[DFT (PBEsol)] orthorhombic BiMg2Li2As in Pmm2, 3 + 3 superlattice: average nearest-neighbor distance around Bi (CN = 9) = 2.950 Å